DFT results

Within PET-OMAD-S (machine-learned potential), C15 Al₂Ca ((001) in-plane biaxial strain of +2%) is found to have an energy relative to the unstrained cell of 5.774 meV/atom and a mean in-plane stress, positive in tension of 2.138 GPa.
Within PBE, rocksalt ZnO (space group Fm3̄m) ((001) plane strained biaxially by +4.5%, remaining dimensions unchanged) is found to have an energy relative to the unstrained cell of 37.70 meV/atom and a mean in-plane stress, positive in tension of 11.84 GPa.
Ba₂PCl (space group R3̄m) ((101̄0) in-plane biaxial strain of +1.5%) was studied in PBEsol, where its energy relative to the unstrained cell equals 2.305 meV/atom and its mean in-plane stress, positive in tension equals 0.770 GPa.
CrCuS₂ (space group R3m) ((0001) in-plane biaxial strain of +2%) was studied in MACE-MPA-0 (machine-learned potential), where its energy relative to the unstrained cell equals 6.677 meV/atom and its mean in-plane stress, positive in tension equals 3.171 GPa.
ordered In₀.₇₅Ga₀.₂₅Se (space group P3m1) ((0001) in-plane biaxial strain of -2%) was studied in PET-OMat-S+D3(BJ) (machine-learned potential), where its energy relative to the unstrained cell equals 6.193 meV/atom and its mean in-plane stress, positive in tension equals -1.829 GPa.
Within PBEsol, cubic perovskite RbZnF3 (space group Pm-3m) (+1% biaxial strain in the (110) plane) is found to have an energy relative to the unstrained cell of 0.923 meV/atom.
Within SevenNet-l3i5 (machine-learned potential), PrBa₂SbO₆ (space group Fm3̄m) ((110) in-plane biaxial strain of +0.8%) is found to have an energy relative to the unstrained cell of 1.344 meV/atom and a mean in-plane stress, positive in tension of 1.609 GPa.
Within MACE-MPA-0 (machine-learned potential), Nb₂LiNaO₆ (space group R3) (-2.4% axial strain along [0001] at fixed cross-section) is found to have an energy relative to the unstrained cell of 3.878 meV/atom and a uniaxial stress, positive in tension of -4.371 GPa.
NbTaLi₂O₆ (space group R3) (+1.5% uniaxial strain parallel to [11̄00]) was studied in PET-OMAD-S+D3(BJ) (machine-learned potential), where its energy relative to the unstrained cell equals 1.376 meV/atom and its uniaxial stress, positive in tension equals 2.774 GPa.
VNbTi₂O₈ (space group Immm) ((010) in-plane biaxial strain of -0.8%) was studied in PET-OMat-S (machine-learned potential), where its energy relative to the unstrained cell equals 2.331 meV/atom and its mean in-plane stress, positive in tension equals -4.307 GPa.
Within PBE, Si₆GeC₅ (space group P31m) ((0001) plane strained biaxially by +2%, remaining dimensions unchanged) (remark: doubtful) is found to have an energy relative to the unstrained cell of 12.57 meV/atom.
Within EAM (force field), Ni₃Pd₂Co₃ (space group Pm) ((001) in-plane biaxial strain of -1%) is found to have an energy relative to the unstrained cell of 2.441 meV/atom and a mean in-plane stress, positive in tension of -3.300 GPa.
Within PET-MAD-S 1.6 (machine-learned potential), ZrO₂ (space group P4₂/nmc) (-2.25% uniaxial strain parallel to [110]) is found to have an energy relative to the unstrained cell of 7.410 meV/atom and a uniaxial stress, positive in tension of -9.367 GPa.
TaTiSr₂O₆ (space group P4/mmm) ((001) in-plane biaxial strain of +1.5%) was studied in PET-MAD-S 1.6 (machine-learned potential), where its energy relative to the unstrained cell equals 6.882 meV/atom and its mean in-plane stress, positive in tension equals 5.671 GPa.
Al₂CuRu (space group Amm2) ((001) in-plane biaxial strain of -2%) was studied in PET-OMat-S (machine-learned potential), where its energy relative to the unstrained cell equals 7.177 meV/atom and its mean in-plane stress, positive in tension equals -4.256 GPa.
ZnTe (space group F-43m) (+1% biaxial strain in the (001) plane, other dimensions held) was studied in PET-OMat-S (machine-learned potential), where its energy relative to the unstrained cell equals 1.567 meV/atom and its mean in-plane stress, positive in tension equals 0.827 GPa.
ordered Ga₀.₅Al₀.₅Sb (space group R3m) ((0001) in-plane biaxial strain of -1%) was studied in PBEsol, where its energy relative to the unstrained cell equals 2.234 meV/atom and its mean in-plane stress, positive in tension equals -1.205 GPa.
Rh₅B₄ (space group P6₃/mmc) (-1% uniaxial strain parallel to [112̄0]) was studied in PET-OMAD-S (machine-learned potential), where its energy relative to the unstrained cell equals 0.721 meV/atom and its uniaxial stress, positive in tension equals -2.179 GPa.
Within PBEsol, Bi₂Ni₂TiSr (space group R3m) ((0001) in-plane biaxial strain of +1.6%) is found to have an energy relative to the unstrained cell of 4.452 meV/atom and a mean in-plane stress, positive in tension of 2.195 GPa.
SnZn₂SiO₆ (space group R3) ([0001]–[11̄00] shear strain: +2.25%) was studied in CHGNet 0.3.0 (machine-learned potential), where its energy relative to the unstrained cell equals 1.007 meV/atom and its shear stress equals 1.410 GPa.
Within Vashishta (force field), zinc-blende InP (space group F-43m) (-3% uniaxial strain along [110]) is found to have an energy relative to the unstrained cell of 6.106 meV/atom and a uniaxial stress, positive in tension of -2.560 GPa.
Within GFN1-xTB (tight binding), a 2D form of W₃S₄Se₂ (uniaxial strain εxx = +1.5%, x ∥ shortest lattice vector) is found to have an energy relative to the unstrained cell of 2.245 meV/atom and a uniaxial stress, positive in tension of 1.555 N/m.
ordered TiGe₀.₅Si₁.₅ (space group C222) ([010]–[001] shear strain: +5.4%) was studied in MACE-MPA-0 (machine-learned potential), where its energy relative to the unstrained cell equals 8.118 meV/atom and its shear stress equals 3.145 GPa.
AlYO₃ (space group Imma) (-2.25% axial strain along [100] at fixed cross-section) was studied in r2SCAN, where its energy relative to the unstrained cell equals 7.167 meV/atom and its uniaxial stress, positive in tension equals -9.851 GPa.